Within r2SCAN ΔSCF on r2SCAN+rVV10 geometries, a C atom (bonded to 3 H and Zn, and to Zn of the surface) of intact adsorbed ZnMe2 on clean amorphous InGaZnO$_{4}$ surface (0.86 nm⁻² coverage) (remark: its lab check passed, but had no case like this; one small patch, and a learned potential made the glass; at best metastable, as a reacted form is lower) is found to have a core-level C 1s binding energy (from the vacuum level of the adsorbate-free surface, calibrated to one measured line) of 290.24 eV.